First-principles data

Mo2WNbS8 [P-6m2, No. 187] was studied in GFN1-xTB (tight binding) (remark: doubtful: the cell and its end members may not have kept one structure), where its energy relative to the composition-weighted average of WMoS4 and NbMoS4 in their P-6m2 forms equals -3.075 meV per atom.